{"compound": "Mg2ZnAs2", "space_group": "P3m1", "method": "r²SCAN", "shear modulus [GPa]": 30, "Young's modulus [GPa]": 78}
{"compound": "B2 FeCo", "method": "OFR2", "formation energy [eV per atom]": -0.1}
{"compound": "rock-salt lead selenide", "space_group": "Fm-3m", "expt.": "band gap 0.26 eV (NaCl type, at L)", "method": "HSE", "calculated band gap [eV]": 0.7}
{"compound": "Ag2CdBr4", "space_group": "I-42m", "method": "HSE", "calculated band gap [eV]": 2.8}
{"compound": "NaInTe2", "space_group": "I4/mcm", "method": "GW (G0W0 from r2SCAN)", "calculated band gap [eV]": 1.8}
{"compound": "YPd2B", "space_group": "P6222", "system": "(11-22) surface", "method": "r²SCAN", "surface energy [J/m²]": 1.7}
{"compound": "LiMo8O12(PO4)8", "space_group": "P-1", "method": "r2SCAN+U", "volume [Å³ per atom]": 14}
{"compound": "Mn3Co4Al", "space_group": "I4/mmm", "system": "(105) slab", "method": "r²SCAN", "work function [eV]": 4.0}